Calculated properties

We ran DFT (PBEsol) on MgCd2Zn2S5 in Imm2 (-0.5% biaxial strain in the (001) plane) (remark: without LO-TO splitting) and found that its highest optical phonon frequency at Γ is 387 1/cm.
We ran r²SCAN+rVV10 on GeSbTe₃ in R3m and found that its length of lattice vector a is 4.093 Å, its c lattice constant is 31.26 Å, its density ρ is 6.339 g/cm^3, its average nearest-neighbor distance ⟨d_NN⟩ is 2.923 Å, its shortest Te nearest-neighbour distance is 2.794 Å and its longest Te bond length in the first coordination shell is 3.122 Å.
When intermetallic Ca₂RuPt₃ in R3̄m is calculated with PET-OMat-S (machine-learned potential), the V/N is 18.7 Å³ per atom.
When iridium platinum silicide (IrPtSi) in F4̄3m is calculated with r²SCAN+SOC, the near-Fermi-level density of states (DOS, window half-width ≈ 0.2 eV) is 0.297 states/eV per atom.
When sodium palladium fluoride (Na₂PdF₆) in P3̄m1 (at 5 gigapascals) is calculated with r2SCAN meta-GGA (remark: without LO-TO splitting), the highest optical phonon frequency at Γ is 634 1/cm.
When scheelite-type scandium orthovanadate ((110) biaxial strain, ε = +2%) is calculated with r2SCAN meta-GGA, the wavenumber of the lowest-lying optical phonon at the Brillouin zone centre (negative if imaginary) is 167.4 1/cm, the ⟨ε_∞⟩ is 5.505 and the long-wavelength refractive index n_∞ averaged over polarisation directions is 2.346.
When intermetallic NiPd₂Zn in Fm3̄m (keeping the NiAu₂Zn lattice) is calculated with r2SCAN meta-GGA, the net magnetization is 0.23 μB per atom.
We ran MACE-MPA-0 (machine-learned potential) on ZnZrO3 in R3c (remark: without LO-TO splitting) and found that its highest optical phonon frequency at Γ is 697 1/cm.
We ran r2SCAN meta-GGA on ScGa2AlN4 in I-4 (remark: without LO-TO splitting) and found that its highest optical phonon frequency at Γ is 677 1/cm.
When tetragonal molybdenum monoboride is calculated with DFT (PBEsol) (remark: without LO-TO splitting), the highest optical phonon frequency at Γ is 672 1/cm.
When BaIrGeO₆ in P312 is calculated with HSE06 hybrid DFT (remark: not the ground state), the formation energy per atom is -1.53 eV/atom.
When ordered YSc₀.₅In₀.₅N₂ in P4/mmm is calculated with vdW-DF3-opt1, the elastic stiffness c44 is 122.3 GPa, the VRH Poisson's ratio is 0.221, the longitudinal wave velocity of the polycrystalline aggregate is 7.394 km/s, the transverse acoustic velocity v_T in polycrystalline form is 4.426 km/s and the elastic Debye temperature θ_D is 615.4 K.